Task: estimate the PBEsol ΔSCF on r²SCAN+rVV10 geometries result for a C atom (in C2H6HfO2; bonded to 3 H and O; 0.9 Å above the adsorbate-free surface's top heavy atom) of the adsorbed product of the step O-H* + O-Hf(OMe)3* → (O)2Hf(OMe)2* + MeOH (earlier: Hf(OMe)4 monomer binds at O-H and loses OMe as MeOH) on amorphous SiO2 with 4.1 OH groups/nm² (surface coverage 0.69 nm⁻²) (remark: not checked against measurements; one small patch, and a learned potential made the glass; the surface is metastable, as it has a lower form; the product may have lower forms).
Answer: C 1s core-electron binding energy shift (ΔCEBE) from C bonded to 3 H and O in an isolated Hf(OMe)4 molecule 0.56 eV

Task: estimate the r²SCAN ΔSCF on r²SCAN+rVV10 geometries result for a C atom (in C6H19N2Si, which has no bond to the surface; bonded to 3 H and N; C-N 1.49 Å; one of 3 alike) of reacted SiMe2(NMe2)2 (turned into C6H19N2Si (with H from the slab, with no bond to the surface)) on hydroxyl-covered anatase TiO2(001) with a terminal OH density of 4.7 × 10¹⁴ cm⁻² (surface coverage 0.78 nm⁻²) (remark: not checked against measurements; the real surface's full reconstruction is left out; other products may be lower).
Answer: C 1s XPS chemical shift vs. C bonded to 3 H and one N in gas-phase BDMADMS 0.98 eV, initial-state component of the C 1s chemical shift with respect to C with one N and 3 H neighbours in bis(dimethylamino)dimethylsilane vapour 2.02 eV and final-state effect on the carbon 1s binding energy shift measured from C with 3 H and one N as bonded neighbours in Me2Si(NMe2)2 vapour -1.04 eV

Q: What does r²SCAN ΔSCF on r²SCAN+rVV10 geometries give for a C atom (bonded to 3 H and Al; one of 2 alike) of intact adsorbed AlMe2(OiPr) on pristine NiAl(110) (surface coverage 1.08 nm⁻²) (remark: not checked against measurements)?
A: The shift in carbon 1s binding energy from that of C bonded to 3 H and Al in vapor-phase dimethylaluminum isopropoxide (DMAI), once the pre-adsorption surface work function is added is -1.93 eV, the initial-state part of the C 1s shift (relative to C bonded to 3 H and Al in gaseous AlMe2(OiPr), after adding the adsorbate-free surface's work function) is 0.06 eV and the final-state (screening) part of the C 1s shift (relative to C bonded to 3 H and Al in gaseous AlMe2(OiPr), after adding the adsorbate-free surface's work function) is -1.99 eV.

Task: estimate the r²SCAN ΔSCF on r²SCAN+rVV10 geometries result for a C atom (in C8H10O2Ru; bonded to 3 C and Ru; one of 2 alike) of reacted tricarbonyl(2,3-dimethylbutadiene)ruthenium (split into C8H10O2Ru (on W) and CO (on W)) on pristine W(110) (surface coverage 0.88 nm⁻²) (remark: not checked against measurements; other products may be lower; a charge-transfer final state, so the main line may lie higher).
Answer: core-level C 1s binding-energy shift (relative to C bonded to 3 C and Ru in gaseous Ru(dmbd)(CO)3, after adding the adsorbate-free surface's work function) -1.34 eV and final-state (screening) part of the C 1s shift (relative to C bonded to 3 C and Ru in gaseous Ru(dmbd)(CO)3, after adding the adsorbate-free surface's work function) -1.92 eV

Task: estimate the PBEsol ΔSCF on r²SCAN+rVV10 geometries result for a C atom (bonded to 3 H and Zn; one of 2 alike) of intact adsorbed ZnMe2 on NH2- and NH-covered beta-phase Si3N4(0001) (6.0 and 6.0 per nm², respectively) (surface coverage 0.67 nm⁻²) (remark: not checked against measurements).
Answer: core-level C 1s binding-energy shift (relative to C bonded to 3 H and Zn in gaseous ZnMe2) -2.38 eV

Task: estimate the RPBE ΔSCF on r²SCAN+rVV10 geometries result for a C atom (bonded to H, 2 C and Co; one of 5 alike) of intact adsorbed CoCp(CO)2 on (111)-oriented CoSi2 with a bare surface ending in the atomic planes Si, Co, Si (surface coverage 0.91 nm⁻²) (remark: not checked against measurements; partly dissociated, with a bond stretched by over 18%).
Answer: core-level C 1s binding-energy shift (relative to C bonded to H, 2 C and Co in gaseous CoCp(CO)2, after adding the adsorbate-free surface's work function) -0.99 eV

Task: estimate the r²SCAN ΔSCF on r²SCAN+rVV10 geometries result for a C atom (in C2H5Ga; bonded to 2 H, C and Ga) of reacted GaEt3 (split into C2H5Ga (on Al and Ru) and 2 × C2H5 (on Ru)) on bare RuAl(110) (coverage 1.00 per nm²) (remark: not checked against measurements; other products may be lower).
Answer: core-level C 1s binding-energy shift (relative to C bonded to 2 H, C and Ga in gaseous GaEt3, after adding the adsorbate-free surface's work function) -0.82 eV, initial-state part of the C 1s shift (relative to C bonded to 2 H, C and Ga in gaseous GaEt3, after adding the adsorbate-free surface's work function) 1.31 eV and final-state (screening) part of the C 1s shift (relative to C bonded to 2 H, C and Ga in gaseous GaEt3, after adding the adsorbate-free surface's work function) -2.13 eV

Q: What does PBEsol ΔSCF on r²SCAN+rVV10 geometries give for a C atom (bonded to H and 2 C, and to 2 Mo of the surface) of intact adsorbed PhSH on pristine Mo(110) (surface coverage 0.89 nm⁻²) (remark: not checked against measurements; at best metastable, as a reacted form is lower)?
A: The core-level C 1s binding-energy shift (relative to C bonded to H and 2 C in gaseous PhSH, 1.39 and 1.40 Å from its heavy neighbours, after adding the adsorbate-free surface's work function) is -0.83 eV.

Task: estimate the r²SCAN ΔSCF on r²SCAN+rVV10 geometries result for a C atom (bonded to H, N and C; one of 2 alike) of intact adsorbed pyridine on (-111)-oriented monoclinic ZrO2 after surface hydroxylation (4.5 × 10¹⁴ OH/cm² in bridging sites) (surface coverage 0.75 nm⁻²) (remark: not checked against measurements).
Answer: core-level C 1s binding-energy shift (relative to C bonded to H, N and C in gaseous pyridine) -0.62 eV, initial-state part of the C 1s shift (relative to C bonded to H, N and C in gaseous pyridine) 0.62 eV and final-state (screening) part of the C 1s shift (relative to C bonded to H, N and C in gaseous pyridine) -1.24 eV

Q: What does PBEsol ΔSCF on r²SCAN geometries give for a C interstitial defect adjacent to Al at a substitutional site in diamond cubic silicon (charge -1, atom: C with 3 Si at 1.76 to 1.80 Å, part of the defect) (remark: such values missed their lab check; one k-point can split like atoms by about 0.3 eV)?
A: The ΔE_B(C 1s) relative to C_Si (q = 0) is -2.65 eV.

Task: estimate the PBEsol ΔSCF on r²SCAN+rVV10 geometries result for a C atom (in CH3Ga; bonded to 3 H and Ga) of reacted GaMe3 (split into CH3Ga (on Co) and 2 × CH3 (on Co)) on pristine Co(0001) (surface coverage 1.19 nm⁻²) (remark: not checked against measurements; other products may be lower; the hole is probably overscreened in this small cell).
Answer: shift in carbon 1s binding energy from that of carbon bonded to 3 H and Ga in trimethylgallium vapour, on adding the work function of the surface without the adsorbate -0.57 eV

Task: estimate the r²SCAN ΔSCF on r²SCAN+rVV10 geometries result for a C atom (bonded to 2 H, O and C; one of 2 alike) of intact adsorbed ethylene glycol on bare Cu(111) (coverage 1.14 per nm²) (remark: not checked against measurements).
Answer: core-level C 1s binding-energy shift (relative to C bonded to 2 H, O and C in gaseous glycol, after adding the adsorbate-free surface's work function) -1.51 eV, initial-state part of the C 1s shift (relative to C bonded to 2 H, O and C in gaseous glycol, after adding the adsorbate-free surface's work function) 0.91 eV and final-state (screening) part of the C 1s shift (relative to C bonded to 2 H, O and C in gaseous glycol, after adding the adsorbate-free surface's work function) -2.42 eV

Task: estimate the r²SCAN ΔSCF on r²SCAN+rVV10 geometries result for a C atom (in C4H12NSi; bonded to 3 H and N; one of 2 alike) of the adsorbed product of the step O-H* + SiMe2(NMe2)2 → O-SiMe2(NMe2)* + HNMe2 on hydroxylated monoclinic HfO2(-111), with 2.3 terminal OH and 2.3 bridging OH per nm² (coverage 0.76 per nm²) (remark: not checked against measurements; the product may have lower forms).
Answer: C 1s XPS chemical shift vs. C bonded to 3 H and one N in gas-phase BDMADMS -0.51 eV, initial-state component of the C 1s chemical shift with respect to C with one N and 3 H neighbours in bis(dimethylamino)dimethylsilane vapour 0.68 eV and final-state effect on the carbon 1s binding energy shift measured from C with 3 H and one N as bonded neighbours in Me2Si(NMe2)2 vapour -1.19 eV

Task: estimate the PBEsol ΔSCF on r²SCAN+rVV10 geometries result for a C atom (in C4H12NSi; bonded to 3 H and N; one of 2 alike) of reacted SiMe3(NMe2) (split into C4H12NSi (on Ir and O) and CH3 (on O)) on Ir(111), with a quarter layer of O in fcc hollows (2×2) (coverage 0.98 per nm²) (remark: not checked against measurements; other products may be lower).
Answer: shift in carbon 1s binding energy, after adding the work function of the surface without adsorbate, from that of C bonded to 3 H and one N in N,N-dimethyltrimethylsilylamine vapour -0.23 eV

Q: What does PBEsol ΔSCF on r²SCAN+rVV10 geometries give for a C atom (in C5HF6O2; bonded to H and 2 C, and to Ga of the surface) of reacted hexafluoroacetylacetone (enol) (split into C5HF6O2 (on Ga and O) and H (on O)) on beta-Ga2O3 (010) (clean surface) (surface coverage 0.73 nm⁻²) (remark: not checked against measurements; the surface is metastable, as it has a lower form; other products may be lower)?
A: The shift in carbon 1s binding energy from that of carbon bonded to hydrogen and 2 carbon atoms in hexafluoroacetylacetone vapour is -1.30 eV.

Q: What does HSE06 ΔSCF on r²SCAN+rVV10 geometries give for a C atom (bonded to 3 H and Al; one of 2 alike) of intact adsorbed AlMe2Cl on bare amorphous InGaZnO4 (coverage 0.86 per nm²) (remark: not checked against measurements; one small patch, and a learned potential made the glass; at best metastable, as a reacted form is lower)?
A: The ΔBE(C 1s) vs. C bonded to 3 H and Al in AlMe2Cl(g) is -0.86 eV.

Task: estimate the PBEsol ΔSCF on r²SCAN+rVV10 geometries result for a C atom (bonded to 3 H and N; one of 8 alike) of intact adsorbed Mo(NMe2)4 on (0001) face of ruthenium with 25% of its hcp hollows filled by oxygen in a 2×2 superstructure (surface coverage 0.99 nm⁻²) (remark: not checked against measurements; partly dissociated, with a bond stretched by over 18%).
Answer: core-level C 1s binding-energy shift (relative to C bonded to 3 H and N in gaseous Mo(NMe2)4, after adding the adsorbate-free surface's work function) -0.34 eV

Q: What does PBEsol ΔSCF on r²SCAN+rVV10 geometries give for a C atom (bonded to 3 H and C; 2.9 Å above the adsorbate-free surface's top heavy atom) of intact adsorbed AlEt3 on bare α-Al2O3(0001) (coverage 0.73 per nm²) (remark: not checked against measurements; at best metastable, as a reacted form is lower)?
A: The C 1s core-level shift with respect to C bound to 3 H and one C in gas-phase triethylaluminum is -0.65 eV.

Task: estimate the PBEsol ΔSCF on r²SCAN+rVV10 geometries result for a C atom (bonded to 3 H and B, and to Rh of the surface; one of 3 alike) of intact adsorbed BMe3 on pristine Rh(111) (surface coverage 1.01 nm⁻²) (remark: not checked against measurements).
Answer: core-level C 1s binding-energy shift (relative to C bonded to 3 H and B in gaseous BMe3, after adding the adsorbate-free surface's work function) -1.06 eV

Task: estimate the r²SCAN ΔSCF on HSE06 geometries result for a C atom (bonded to 3 Si at 1.78 to 1.79 Å; 2.1 Å from the defect's centre; 3.1 Å into the 4H-SiC from the interface at the C face (000-1) of 4H-SiC) at a Si vacancy (charge -3; spin moment 1 μB; 3.9 Å into the 4H-SiC from the interface at the C face (000-1) of 4H-SiC) in a stack of SiO2/4H-SiC (polar faces, model 4) (remark: atoms' shifts narrowly missed their lab check; one small model of the interface; the mean of any spin-split line).
Answer: C 1s binding energy shift with respect to the same atom without the defect -3.06 eV

Task: estimate the r²SCAN ΔSCF on r²SCAN+rVV10 geometries result for a C atom (bonded to 3 H and C) of intact adsorbed EtOH on bare InP(110) (coverage 0.68 per nm²) (remark: not checked against measurements).
Answer: core-level C 1s binding-energy shift (relative to C bonded to 3 H and C in gaseous EtOH) -0.48 eV, initial-state part of the C 1s shift (relative to C bonded to 3 H and C in gaseous EtOH) 0.95 eV and final-state (screening) part of the C 1s shift (relative to C bonded to 3 H and C in gaseous EtOH) -1.43 eV